Simulation summary

At the r²SCAN level, CaAs in P-62m shows an enthalpy of formation of -1.29 eV per atom.